DFT results

diamond-cubic germanium, complex formed by a substitutional Al atom and the F interstitial, C3v-symmetric defect of charge -2, computed at the measured unit-cell dimensions / RPBE / Al–F bond length at the defect (64-site supercell, single k-point) 1.817 angstrom